DFT results

DFT (r2SCAN) predicts that O diffusion along the coincidence interface between Ru (0001) and the N-terminated (111) face of TiN (matched at 16:13 surface cells, rotated by 13.9°, TiN strained by 0.3% and 0.3%) (remark: this method missed its lab check; an idealized interface; some host atoms leave their sites in the lowest form) has a segregation energy relative to the most stable site in bulk Ru (negative = favourable) of -2.00 eV. DFT (r2SCAN) gives Si diffusion along the (202̄1)[12̄10] symmetric tilt grain boundary in hcp Ru (remark: this method missed its lab check) a segregation energy relative to the most stable site in bulk Ru (negative = favourable) of -0.66 eV. DFT-PBEsol predicts that N diffusion along the coincidence interface of Ru(0001) with N-terminated wurtzite AlN(000-1) (matched at 4:3 surface cells, rotated by 30°, AlN strained by 0.5% and 0.5%) (remark: the same calculation in r2SCAN missed its lab check; an idealized interface) has a segregation energy relative to the most stable site in bulk Ru (negative = favourable) of -0.60 eV.